DFT results

tetragonal BaClBr(100) slab (space group #129), film thickness 9.9 Å; GGA-PBE; γ_surf 0.13 J/m2
cubic Ti2Ni(111) slab (space group #225), film thickness 6.7 Å; GGA-PBE (remark: doubtful: it includes the strain energy of another functional's geometry); γ_surf 1.58 J/m2
rhombohedral lithium aluminum disulfide(11-20) slab (space group #160), film thickness 3.8 Å; PET-OMAD-S (machine-learned potential); γ_surf 0.15 J/m2
tetragonal Al4CuRu(100) slab (space group #97), film thickness 5.9 Å; GGA-PBE (remark: doubtful: it includes the strain energy of another functional's geometry); γ_surf 1.66 J/m2
trigonal Sn2CuAu(10-10) slab (space group #164), film thickness 7.3 Å; PET-OMAD-S (machine-learned potential); γ_surf 0.75 J/m2
monoclinic ordered Sc0.6In0.4N(100) slab (space group #12), film thickness 13.8 Å; r²SCAN; γ_surf 2.61 J/m2
monoclinic Cu3Au2(001) slab (space group #12), film thickness 11.1 Å; GGA-PBEsol; γ_surf 1.39 J/m2; vs experiment: Cu0.6Au0.4 (alloy): mean surface energy = 0.93 J/m² (1123 K)
trigonal calcium nitride hydride(10-10) slab (space group #164), film thickness 12.0 Å; vdW-DF-C09; γ_surf 1.16 J/m2
tetragonal SnNa3(100) slab (space group #139), film thickness 4.8 Å; GGA-PBEsol; γ_surf 0.28 J/m2
monoclinic Al3GaSc2N6(100) slab (space group #12), film thickness 13.6 Å; r²SCAN (remark: doubtful: it includes the strain energy of another functional's geometry); γ_surf 2.62 J/m2
orthorhombic MoWTa(010) slab (space group #42), film thickness 11.3 Å; GGA-PBEsol; γ_surf 3.14 J/m2
α-quartz silicon dioxide(0001) slab, film thickness 7.4 Å; GGA-PBE; γ_surf 2.22 J/m2; vs experiment: SiO2 (quartz, P3121): mean surface energy = 0.78 J/m² (powder)
α-vanadium(V) oxide(010) slab (space group #59), film thickness 17.5 Å; GGA-PBE (remark: doubtful: it includes the strain energy of another functional's geometry); γ_surf 0.46 J/m2
monoclinic Ni3CoSi2(010) slab (space group #11), film thickness 3.7 Å; MACE-MPA-0 (machine-learned potential); γ_surf 2.01 J/m2
AlB2-type ZrB2 (space group P6/mmm), (11-20) surface, 7.8 Å film; SevenNet-l3i5 (machine-learned potential); γ_surf 2.43 J/m2
rock-salt lead(II) selenide(001) slab, film thickness 18.3 Å; RPBE (remark: doubtful: it includes the strain energy of another functional's geometry); γ_surf 0.07 J/m2